DFT results

RPBE gives the impurity-diffusion jump of one iron atom into a neighboring copper vacancy in Cu (copper) (space group Fm-3m, no. 225) (jump vector (0, 0.5, 0.5) in fractional coordinates, jump length 2.53 Å) (remark: not checked against measurements) an energy barrier Eb of 0.65 eV.

RPBE predicts that the jump of one solute Ni atom into a neighboring Mo vacancy in Mo (space group Im-3m) (2.73 Å jump with fractional vector 0.5, 0.5, 0.5) (remark: not checked against measurements) has an energy barrier Eb of 0.61 eV.

DFT-r2SCAN predicts that the jump of one solute Re atom into a neighboring Nb vacancy in Nb (space group Im-3m) (2.86 Å jump with fractional vector 0.5, 0.5, 0.5) (remark: not checked against measurements) has an energy barrier Eb of 1.48 eV.

RPBE gives the impurity-diffusion jump of one silver atom into a neighboring iridium vacancy in Ir (iridium) (space group Fm-3m, no. 225) (jump vector (0, 0.5, 0.5) in fractional coordinates, jump length 2.72 Å) (remark: not checked against measurements) an energy barrier Eb of 0.96 eV.